DFT results

Compound  Symmetry  Functional  Remark  ΔE_f [eV per atom]
K2PdS2  Cmc2_1, no. 36  GGA-PBEsol  -  -0.94
ordered Y2Se0.5S2.5  Cm, no. 8  r²SCAN  -  -2.39
CdPb3STe3  R3m, no. 160  HSE  -  -0.46
ordered SrTe0.75S0.25  Pm-3m, no. 221  vdW-DF3-opt1  -  -1.92
AgBaGeNaSe4  I-4, no. 82  TM  doubtful: it includes the strain energy of another functional's geometry  -0.94
CoFe7  Fm-3m, no. 225  DFT-LDA  doubtful  -0.08
Al2BaMoO9Sr2  P-3m1, no. 164  r²SCAN  -  -3.03
AgK3Na2Te3  Amm2, no. 38  r2SCAN+D4  -  -1.00
Ga2AsBi  I-42d  r2SCAN+D4  doubtful: it includes the strain energy of another functional's geometry  -0.19
Ag2CuSiS4  I-4  vdW-DF3-opt2  -  -0.42
CuPt-ordered Ga2PAs  R3m  TM  -  -0.33
AsSbSc2Se6  Pm, no. 6  WC  -  -0.93
ordered MoS1.5Te0.5  Pm, no. 6  optPBE-vdW  -  -0.80
Ag3Si  Pmm2  GGA-PBEsol  -  0.13
In3Al4P4As3  R3m  r2SCAN+rVV10  -  -0.50
ordered Cs0.5Rb0.5Li2As  Pmm2, no. 25  r²SCAN  -  -0.71
KRbGeAs2  Ima2  PET-MAD-S 1.6 (machine-learned potential)  -  -0.52
GeSi2  I4_1/amd, no. 141  PET-MAD-S 1.6 (machine-learned potential)  -  0.00
scandium(III) selenide (Sc2Se3)  C2/c, no. 15  optB86b-vdW  doubtful: it includes the strain energy of another functional's geometry  -1.72
CrMoS8Sn2  P3m1, no. 156  HSE  not the ground state; doubtful: it includes the strain energy of another functional's geometry  -0.28
BiGa2Sb  I-42d, no. 122  HSE  doubtful: it includes the strain energy of another functional's geometry  -0.14
ordered Hf0.5Ti0.5IrZnGa  P-4m2, no. 115  r2SCAN+SOC  doubtful: it includes the strain energy of another functional's geometry  -0.56
Ir4ScSr  F-43m, no. 216  PET-OMat-S (machine-learned potential)  -  -0.44
lithium hexafluoroplumbate (Li2PbF6)  P-31m, no. 162  PET-MAD-S 1.6 (machine-learned potential)  -  -2.65
CoGeMnZr  F-43m, no. 216  PET-OMat-S (machine-learned potential)  -  -0.30
Mo2TaTi  F-43m, no. 216  BEEF-vdW  -  -0.06
Al4Nb  R-3m, no. 166  MACE-MPA-0 (machine-learned potential)  -  -0.07
BGa3In2P6  Pmm2, no. 25  HSE  doubtful: it includes the strain energy of another functional's geometry  -0.27
Al2In3N2P3  R3m, no. 160  r2SCAN+D4  -  -0.38
Mg2O5Te  Cmcm, no. 63  GAM  -  -1.66
AlBa2O6Sb  Fm-3m, no. 225  HSE  -  -2.51
ordered Sr0.25Ba0.75S  Cmmm, no. 65  r²SCAN  -  -2.43